When interstitial Cu (Cu$_\text{i}$) in rhombohedral TiBaO$_{3}$ (Δμ$_{i}$ = 0 for all elements, relative to the elemental phases) is calculated with HSE06 (remark: a lower state may be missing; not checked against measurements), the midgap formation energy is 2.76 eV, the equilibrium charge state for a mid-gap Fermi level is 2 e, the formation energy in the +3 charge state with the Fermi level at the valence band maximum is -2.77 eV, the formation energy in the +2 charge state with the Fermi level at the valence band maximum is -1.53 eV and the formation energy in the +1 charge state with the Fermi level at the valence band maximum is 1.15 eV.
We ran r2SCAN with HSE06 band edges on an As substitutional on Hf (As$_\text{Hf}$) in triclinic ordered Hf$_{0.5}$Zr$_{0.5}$O$_{2}$ in P$\bar{1}$, triclinic (ordered alloy, chemical potentials referenced to the elemental phases) (remark: not checked against measurements) and found that its midgap formation energy is 8.42 eV and its equilibrium charge state for a mid-gap Fermi level is -1 e.
We ran HSE06 on a Cl substitutional on Sb (Cl$_\text{Sb}$) in zinc-blende AlSb (Δμ$_{i}$ = 0 for all elements, relative to the elemental phases) (remark: not checked against measurements) and found that its midgap formation energy is 1.06 eV, its equilibrium charge state for a mid-gap Fermi level is 0.00 e, its formation energy in the +2 charge state with the Fermi level at the valence band maximum is -0.40 eV, its formation energy in the 0 charge state with the Fermi level at the valence band maximum is 1.06 eV and its formation energy in the -2 charge state with the Fermi level at the valence band maximum is 4.09 eV.
When a Zn substitutional on Ce (Zn$_\text{Ce}$) in ceria (CeO$_{2}$) (Δμ$_{i}$ = 0 for all elements, relative to the elemental phases) is calculated with HSE06 (remark: a hybrid suits this metal reservoir poorly; not checked against measurements), the midgap formation energy is 10.69 eV, the equilibrium charge state for a mid-gap Fermi level is -2 e, the formation energy in the +4 charge state with the Fermi level at the valence band maximum is 5.70 eV, the formation energy in the +3 charge state with the Fermi level at the valence band maximum is 6.73 eV, the formation energy in the +2 charge state with the Fermi level at the valence band maximum is 7.97 eV and the formation energy in the +1 charge state with the Fermi level at the valence band maximum is 9.28 eV.
We ran rev-vdW-DF2 with HSE06 band edges on Ge on C's site in B4C in Cm (on the 2a site with 6 B neighbours at a mean 1.74 Å, with the pure elements as reservoirs) (remark: not checked against measurements) and found that its midgap formation energy is 2.64 eV and its equilibrium charge state for a mid-gap Fermi level is 0.00 e.
We ran HSE06 on a Mo substitutional on B (Mo$_\text{B}$) in monoclinic Al$_{7}$BN$_{8}$ in Cm, monoclinic (ordered alloy, chemical potentials referenced to the elemental phases) (remark: a hybrid suits this metal reservoir poorly; not checked against measurements) and found that its midgap formation energy is 1.45 eV, its equilibrium charge state for a mid-gap Fermi level is 1 e, its formation energy in the +3 charge state with the Fermi level at the valence band maximum is -3.22 eV, its formation energy in the +2 charge state with the Fermi level at the valence band maximum is -2.43 eV, its formation energy in the +1 charge state with the Fermi level at the valence band maximum is -1.08 eV and its formation energy in the 0 charge state with the Fermi level at the valence band maximum is 2.17 eV.
When Mg on W's site in 2H-WS2 in P63/mmc (with the pure elements as reservoirs) is calculated with r2SCAN+rVV10 with HSE06 band edges (remark: not checked against measurements), the midgap formation energy is 2.68 eV and the equilibrium charge state for a mid-gap Fermi level is -1 e.
We ran r2SCAN with HSE06 band edges on an Er substitutional on Ta (Er$_\text{Ta}$) in B-Ta$_{2}$O$_{5}$ (Δμ$_{i}$ = 0 for all elements, relative to the elemental phases) (remark: the guest's 4f shell is frozen; not checked against measurements) and found that its midgap formation energy is 1.27 eV and its equilibrium charge state for a mid-gap Fermi level is -2 e.
We ran rev-vdW-DF2 with HSE06 band edges on a Mn substitutional on Al (Mn$_\text{Al}$) in zinc-blende AlAs (Δμ$_{i}$ = 0 for all elements, relative to the elemental phases) (remark: not checked against measurements) and found that its midgap formation energy is 1.68 eV and its equilibrium charge state for a mid-gap Fermi level is -1 e.
We ran HSE06 on a Ta substitutional on Al (Ta$_\text{Al}$) in monoclinic ordered Ga$_{0.125}$Al$_{0.875}$N in Cm, monoclinic (at the 4b lattice site of an ordered alloy, with 4 nitrogen neighbours averaging 1.89 Å from the site, atoms exchanged with the pure elemental phases) (remark: a hybrid suits this metal reservoir poorly; not checked against measurements) and found that its midgap formation energy is 2.50 eV, its equilibrium charge state for a mid-gap Fermi level is 2 e, its formation energy in the +2 charge state with the Fermi level at the valence band maximum is -2.73 eV, its formation energy in the +1 charge state with the Fermi level at the valence band maximum is 0.56 eV, its formation energy in the 0 charge state with the Fermi level at the valence band maximum is 4.56 eV and its formation energy in the -1 charge state with the Fermi level at the valence band maximum is 9.75 eV.
We ran rev-vdW-DF2 with HSE06 band edges on a Nb substitutional on Mg (Nb$_\text{Mg}$) in rock-salt MgO (Δμ$_{i}$ = 0 for all elements, relative to the elemental phases) (remark: not checked against measurements) and found that its midgap formation energy is 2.82 eV and its equilibrium charge state for a mid-gap Fermi level is 2 e.
When substitutional vanadium in diamond-cubic Ge in Fd$\bar{3}$m, cubic (Δμ$_{i}$ = 0 for all elements, relative to the elemental phases) is calculated with r2SCAN with HSE06 band edges (remark: an unsure finite-size correction; not checked against measurements), the midgap formation energy is 1.48 eV and the equilibrium charge state for a mid-gap Fermi level is -1 e.